First-principles data

bixbyite In2O3 (space group Ia-3, No. 206), pair made of indium-site tungsten and a native oxygen interstitial, ground-state structure at each charge state q | r2SCAN meta-GGA (remark: not checked against measurements) | lowest principal value of the force dipole tensor at defect charge q = +3, Fermi level at the top of the valence band (positive when it dilates the crystal): 5.0 eV | second-largest principal value of the elastic dipole tensor Pij at q = +3 with the Fermi level at the valence band edge (positive sign for expansion): 8.0 eV | maximum eigenvalue of the elastic dipole tensor Pij for q = +3 and EF = E_VBM (positive = expansive): 11.2 eV
m-ZrO2, pair made of zirconium-site lanthanum and an oxygen vacancy, ground-state structure at each charge state q | DD-r2SCAN (remark: the supercell may bias an open shell's anisotropy; not checked against measurements) | lowest principal value of the force dipole tensor at defect charge q = 0 (positive when it dilates the crystal): 3.5 eV | intermediate principal elastic dipole component, charge 0 (sign convention: positive = expansive): 12.3 eV | elastic dipole tensor, max. principal value (q = 0, > 0 for expansion): 16.5 eV
alpha-GaN, pair made of nitrogen-site sulfur and an interstitial hydrogen atom, ground-state structure at each charge state q | DD-r2SCAN (remark: the pair may not be bound; not checked against measurements) | lowest principal value of the force dipole tensor at defect charge q = +2, Fermi level at the top of the valence band (positive when it dilates the crystal): 18.8 eV | second-largest principal value of the elastic dipole tensor Pij at q = +2 with the Fermi level at the valence band edge (positive sign for expansion): 22.2 eV | maximum eigenvalue of the elastic dipole tensor Pij for q = +2 and EF = E_VBM (positive = expansive): 25.7 eV
4H-SiC (space group P6_3mc, No. 186), pair made of silicon-site boron and carbon-site chlorine, ground-state structure at each charge state q | HSE06 hybrid DFT (remark: not checked against measurements) | lowest principal value of the force dipole tensor at defect charge q = +2, Fermi level at the top of the valence band (positive when it dilates the crystal): -3.3 eV | second-largest principal value of the elastic dipole tensor Pij at q = +2 with the Fermi level at the valence band edge (positive sign for expansion): 5.5 eV | maximum eigenvalue of the elastic dipole tensor Pij for q = +2 and EF = E_VBM (positive = expansive): 12.7 eV
alpha-Al2O3, pair made of oxygen-site carbon and aluminum-site zirconium, ground-state structure at each charge state q | DD-r2SCAN (remark: not checked against measurements) | lowest principal value of the force dipole tensor at defect charge q = -1, Fermi level at the top of the valence band (positive when it dilates the crystal): 20.0 eV | second-largest principal value of the elastic dipole tensor Pij at q = -1 with the Fermi level at the valence band edge (positive sign for expansion): 34.4 eV | maximum eigenvalue of the elastic dipole tensor Pij for q = -1 and EF = E_VBM (positive = expansive): 37.5 eV
c-Si, pair made of a substitutional sulfur dopant and an interstitial chlorine atom, ground-state structure at each charge state q | DD-r2SCAN | lowest principal value of the force dipole tensor at defect charge q = +1, Fermi level at the top of the valence band (positive when it dilates the crystal): 0.4 eV | second-largest principal value of the elastic dipole tensor Pij at q = +1 with the Fermi level at the valence band edge (positive sign for expansion): 0.4 eV | maximum eigenvalue of the elastic dipole tensor Pij for q = +1 and EF = E_VBM (positive = expansive): 32.8 eV
cubic diamond (C), substitutional palladium dopant, ground-state structure at each charge state q | DD-r2SCAN | lowest principal value of the force dipole tensor at defect charge q = +1, Fermi level at the top of the valence band (positive when it dilates the crystal): 30.6 eV | second-largest principal value of the elastic dipole tensor Pij at q = +1 with the Fermi level at the valence band edge (positive sign for expansion): 30.6 eV | maximum eigenvalue of the elastic dipole tensor Pij for q = +1 and EF = E_VBM (positive = expansive): 45.6 eV
β-Ga2O3 (space group C2/m), Ca on Ga's site next to a vacancy of O, in its lowest form at each charge | DD-r2SCAN (remark: not checked against measurements) | lowest principal value of the force dipole tensor at defect charge q = -1, Fermi level at the top of the valence band (positive when it dilates the crystal): 4.3 eV | second-largest principal value of the elastic dipole tensor Pij at q = -1 with the Fermi level at the valence band edge (positive sign for expansion): 9.1 eV | maximum eigenvalue of the elastic dipole tensor Pij for q = -1 and EF = E_VBM (positive = expansive): 9.5 eV
β-Si3N4, pair made of silicon-site carbon and silicon-site hafnium, ground-state structure at each charge state q | HSE06 hybrid DFT (remark: not checked against measurements) | lowest principal value of the force dipole tensor at defect charge q = 0 (positive when it dilates the crystal): -2.1 eV | intermediate principal elastic dipole component, charge 0 (sign convention: positive = expansive): 0.3 eV | elastic dipole tensor, max. principal value (q = 0, > 0 for expansion): 24.3 eV
ferroelectric orthorhombic HfO2, pair made of hafnium-site silicon and hafnium-site yttrium, ground-state structure at each charge state q | r2SCAN meta-GGA (remark: not checked against measurements) | lowest principal value of the force dipole tensor at defect charge q = -1, Fermi level at the top of the valence band (positive when it dilates the crystal): 8.4 eV | second-largest principal value of the elastic dipole tensor Pij at q = -1 with the Fermi level at the valence band edge (positive sign for expansion): 12.9 eV | maximum eigenvalue of the elastic dipole tensor Pij for q = -1 and EF = E_VBM (positive = expansive): 19.4 eV
ZB InP, indium-site rhodium, ground-state structure at each charge state q | HSE06 hybrid DFT | lowest principal value of the force dipole tensor at defect charge q = +1, Fermi level at the top of the valence band (positive when it dilates the crystal): -9.0 eV | second-largest principal value of the elastic dipole tensor Pij at q = +1 with the Fermi level at the valence band edge (positive sign for expansion): -8.5 eV | maximum eigenvalue of the elastic dipole tensor Pij for q = +1 and EF = E_VBM (positive = expansive): -3.0 eV
zinc-blende GaP, pair made of gallium-site silicon and a gallium vacancy, ground-state structure at each charge state q | HSE06 hybrid DFT (remark: not checked against measurements) | lowest principal value of the force dipole tensor at defect charge q = -2, Fermi level at the top of the valence band (positive when it dilates the crystal): -10.3 eV | second-largest principal value of the elastic dipole tensor Pij at q = -2 with the Fermi level at the valence band edge (positive sign for expansion): -9.6 eV | maximum eigenvalue of the elastic dipole tensor Pij for q = -2 and EF = E_VBM (positive = expansive): -8.4 eV
zinc-blende BAs, pair made of arsenic-site carbon and boron-site silicon, ground-state structure at each charge state q | DD-r2SCAN (remark: not checked against measurements) | lowest principal value of the force dipole tensor at defect charge q = 0 (positive when it dilates the crystal): -4.8 eV | intermediate principal elastic dipole component, charge 0 (sign convention: positive = expansive): -4.8 eV | elastic dipole tensor, max. principal value (q = 0, > 0 for expansion): -3.3 eV
bromellite (BeO), interstitial platinum atom, in the most stable geometry along its diffusion pathway | HSE06 hybrid DFT (remark: a rival form or path lies close; not checked against measurements) | lowest principal value of the force dipole tensor at defect charge q = 0 (positive when it dilates the crystal): 30.3 eV | intermediate principal elastic dipole component, charge 0 (sign convention: positive = expansive): 31.5 eV | elastic dipole tensor, max. principal value (q = 0, > 0 for expansion): 47.0 eV
rhombohedral perovskite LaAlO3, pair made of aluminum-site hafnium and oxygen-site nitrogen, ground-state structure at each charge state q | r2SCAN meta-GGA (remark: rough, as the host's stress is far from linear; not checked against measurements) | lowest principal value of the force dipole tensor at defect charge q = +2, Fermi level at the top of the valence band (positive when it dilates the crystal): 10.6 eV | second-largest principal value of the elastic dipole tensor Pij at q = +2 with the Fermi level at the valence band edge (positive sign for expansion): 26.5 eV | maximum eigenvalue of the elastic dipole tensor Pij for q = +2 and EF = E_VBM (positive = expansive): 34.1 eV
wurtzite AlN (space group P63mc), Be on Al's site next to Zn on Al's site, in its lowest form at each charge | HSE06 hybrid DFT (remark: the pair may not be bound; not checked against measurements) | lowest principal value of the force dipole tensor at defect charge q = -2, Fermi level at the top of the valence band (positive when it dilates the crystal): -10.4 eV | second-largest principal value of the elastic dipole tensor Pij at q = -2 with the Fermi level at the valence band edge (positive sign for expansion): 7.7 eV | maximum eigenvalue of the elastic dipole tensor Pij for q = -2 and EF = E_VBM (positive = expansive): 8.0 eV
rutile GeO2, pair made of germanium-site aluminum and germanium-site aluminum, ground-state structure at each charge state q | HSEsol (remark: the supercell may bias an open shell's anisotropy; not checked against measurements) | lowest principal value of the force dipole tensor at defect charge q = -1, Fermi level at the top of the valence band (positive when it dilates the crystal): -3.2 eV | second-largest principal value of the elastic dipole tensor Pij at q = -1 with the Fermi level at the valence band edge (positive sign for expansion): -0.7 eV | maximum eigenvalue of the elastic dipole tensor Pij for q = -1 and EF = E_VBM (positive = expansive): 3.6 eV
HfSiO4 (space group I41/amd), Ti on Hf's site next to a vacancy of Hf, in its lowest form at each charge | r2SCAN meta-GGA (remark: not checked against measurements) | lowest principal value of the force dipole tensor at defect charge q = 0 (positive when it dilates the crystal): -12.1 eV | intermediate principal elastic dipole component, charge 0 (sign convention: positive = expansive): -3.6 eV | elastic dipole tensor, max. principal value (q = 0, > 0 for expansion): 0.1 eV
B2 RuAl (space group Pm-3m), P on Ru's site | r2SCAN meta-GGA (remark: not checked against measurements) | minimum principal component of the elastic dipole tensor (positive = expansive): 2.4 eV | intermediate principal elastic dipole component (sign convention: positive = expansive): 2.4 eV | maximum eigenvalue of the elastic dipole tensor Pij (positive = expansive): 3.0 eV
cubic Sc2O3 (space group Ia-3), N on O's site next to interstitial H, in its lowest form at each charge | DD-r2SCAN (remark: not checked against measurements) | lowest principal value of the force dipole tensor at defect charge q = 0 (positive when it dilates the crystal): 1.7 eV | intermediate principal elastic dipole component, charge 0 (sign convention: positive = expansive): 3.4 eV | elastic dipole tensor, max. principal value (q = 0, > 0 for expansion): 6.7 eV
cubic Y2O3 (space group Ia-3), Ge on Y's site next to Si on Y's site, in its lowest form at each charge | DD-r2SCAN (remark: not checked against measurements) | lowest principal value of the force dipole tensor at defect charge q = -2, Fermi level at the top of the valence band (positive when it dilates the crystal): -3.2 eV | second-largest principal value of the elastic dipole tensor Pij at q = -2 with the Fermi level at the valence band edge (positive sign for expansion): 0.6 eV | maximum eigenvalue of the elastic dipole tensor Pij for q = -2 and EF = E_VBM (positive = expansive): 14.5 eV
quartz (SiO2) (space group P3_221, No. 154), pair made of a silicon vacancy and an interstitial hydrogen atom, ground-state structure at each charge state q | HSE06 hybrid DFT (remark: the supercell may bias an open shell's anisotropy; depends on the cell's size; not checked against measurements) | lowest principal value of the force dipole tensor at defect charge q = 0 (positive when it dilates the crystal): -24.4 eV | intermediate principal elastic dipole component, charge 0 (sign convention: positive = expansive): 4.4 eV | elastic dipole tensor, max. principal value (q = 0, > 0 for expansion): 10.6 eV
BN (space group F-43m), C on B's site next to C on N's site, in its lowest form at each charge | HSE06 hybrid DFT (remark: not checked against measurements) | lowest principal value of the force dipole tensor at defect charge q = 0 (positive when it dilates the crystal): 0.3 eV | intermediate principal elastic dipole component, charge 0 (sign convention: positive = expansive): 0.6 eV | elastic dipole tensor, max. principal value (q = 0, > 0 for expansion): 0.6 eV
zinc-blende GaAs (space group F-43m), N on As's site next to Sn on Ga's site, in its lowest form at each charge | DD-r2SCAN | lowest principal value of the force dipole tensor at defect charge q = -1, Fermi level at the top of the valence band (positive when it dilates the crystal): -10.1 eV | second-largest principal value of the elastic dipole tensor Pij at q = -1 with the Fermi level at the valence band edge (positive sign for expansion): -10.1 eV | maximum eigenvalue of the elastic dipole tensor Pij for q = -1 and EF = E_VBM (positive = expansive): 6.7 eV
rutile SnO2, tin-site cadmium, ground-state structure at each charge state q | HSE06 hybrid DFT (remark: the supercell may bias an open shell's anisotropy; not checked against measurements) | lowest principal value of the force dipole tensor at defect charge q = 0 (positive when it dilates the crystal): 4.3 eV | intermediate principal elastic dipole component, charge 0 (sign convention: positive = expansive): 4.9 eV | elastic dipole tensor, max. principal value (q = 0, > 0 for expansion): 7.7 eV
ZrSiO4 (space group I4_1/amd, No. 141), pair made of silicon-site aluminum and oxygen-site fluorine, ground-state structure at each charge state q | HSEsol (remark: the supercell may bias an open shell's anisotropy; not checked against measurements) | lowest principal value of the force dipole tensor at defect charge q = -1, Fermi level at the top of the valence band (positive when it dilates the crystal): 10.2 eV | second-largest principal value of the elastic dipole tensor Pij at q = -1 with the Fermi level at the valence band edge (positive sign for expansion): 12.2 eV | maximum eigenvalue of the elastic dipole tensor Pij for q = -1 and EF = E_VBM (positive = expansive): 18.8 eV
HfZrO4 (space group Pc, No. 7), pair made of zirconium-site aluminum and zirconium-site yttrium, atomically ordered alloy, global-minimum geometry for each charge state q | DD-r2SCAN (remark: the pair may not be bound; not checked against measurements) | lowest principal value of the force dipole tensor at defect charge q = -2, Fermi level at the top of the valence band (positive when it dilates the crystal): -0.5 eV | second-largest principal value of the elastic dipole tensor Pij at q = -2 with the Fermi level at the valence band edge (positive sign for expansion): 2.8 eV | maximum eigenvalue of the elastic dipole tensor Pij for q = -2 and EF = E_VBM (positive = expansive): 15.9 eV
diamond-cubic Ge (space group Fd-3m, No. 227), pair made of a substitutional sulfur dopant and a substitutional tin dopant, ground-state structure at each charge state q | DD-r2SCAN | lowest principal value of the force dipole tensor at defect charge q = +2, Fermi level at the top of the valence band (positive when it dilates the crystal): 5.9 eV | second-largest principal value of the elastic dipole tensor Pij at q = +2 with the Fermi level at the valence band edge (positive sign for expansion): 7.1 eV | maximum eigenvalue of the elastic dipole tensor Pij for q = +2 and EF = E_VBM (positive = expansive): 7.1 eV
rock-salt MgO, magnesium-site rhenium, ground-state structure at each charge state q | r2SCAN meta-GGA (remark: the supercell may bias an open shell's anisotropy; not checked against measurements) | lowest principal value of the force dipole tensor at defect charge q = +1, Fermi level at the top of the valence band (positive when it dilates the crystal): 2.8 eV | second-largest principal value of the elastic dipole tensor Pij at q = +1 with the Fermi level at the valence band edge (positive sign for expansion): 4.7 eV | maximum eigenvalue of the elastic dipole tensor Pij for q = +1 and EF = E_VBM (positive = expansive): 4.7 eV
CaF2 (space group Fm-3m, No. 225), interstitial cobalt atom, in the most stable geometry along its diffusion pathway | r2SCAN meta-GGA (remark: the supercell may bias an open shell's anisotropy; not checked against measurements) | lowest principal value of the force dipole tensor at defect charge q = +1, Fermi level at the top of the valence band (positive when it dilates the crystal): 3.6 eV | second-largest principal value of the elastic dipole tensor Pij at q = +1 with the Fermi level at the valence band edge (positive sign for expansion): 3.6 eV | maximum eigenvalue of the elastic dipole tensor Pij for q = +1 and EF = E_VBM (positive = expansive): 9.0 eV
Cu2O (space group Pn-3m, No. 224), pair made of oxygen-site chlorine and an oxygen vacancy, ground-state structure at each charge state q | HSE06 hybrid DFT (remark: not checked against measurements) | lowest principal value of the force dipole tensor at defect charge q = -1, Fermi level at the top of the valence band (positive when it dilates the crystal): -11.9 eV | second-largest principal value of the elastic dipole tensor Pij at q = -1 with the Fermi level at the valence band edge (positive sign for expansion): -8.7 eV | maximum eigenvalue of the elastic dipole tensor Pij for q = -1 and EF = E_VBM (positive = expansive): -0.2 eV
wurtzite ZnO, pair made of zinc-site silver and zinc-site tin, ground-state structure at each charge state q | HSE06 hybrid DFT (remark: not checked against measurements) | lowest principal value of the force dipole tensor at defect charge q = +1, Fermi level at the top of the valence band (positive when it dilates the crystal): 11.8 eV | second-largest principal value of the elastic dipole tensor Pij at q = +1 with the Fermi level at the valence band edge (positive sign for expansion): 18.8 eV | maximum eigenvalue of the elastic dipole tensor Pij for q = +1 and EF = E_VBM (positive = expansive): 19.7 eV